formula & system & functional & electronic density of states near the Fermi level (within about 0.4 eV) [states/eV per atom] \\
\hline
orthorhombic MnAl6 & Mn-site Au, substituted fraction x = 1/4 & r2SCAN & 0.313 \\